Simulation summary

Crystal, Symmetry, Functional, Result
HfTiSe2S4, Pm, HSE06 with spin-orbit coupling, calculated band gap 0.67 eV
TlCu2Te2, I4/mmm, "r2SCAN+rVV10, from the optical spectrum", plasma energy of the free electrons 3.49 eV
Sr2CaCl6, P-62m, r2SCAN+rVV10, net magnetic moment 0.00 μB per atom
GeWO4, P2/c, HSE06, calculated least direct gap 3.14 eV
InNbO2Cl2, Amm2, HSE06, calculated least direct gap 2.60 eV
Ra2LuTaO6, Fm-3m, HSE06, net magnetic moment 0.00 μB per atom
LuCrF6, R-3, r2SCAN+U, "lowest optical vibration at Γ -72 cm⁻¹; highest vibration at Γ, without the longitudinal shift 614 cm⁻¹"
CsRh2P2, I4/mmm, "phonons alone in r2SCAN, at 300 K", mean free path of electrons at 300 K in r2SCAN 13.6 nm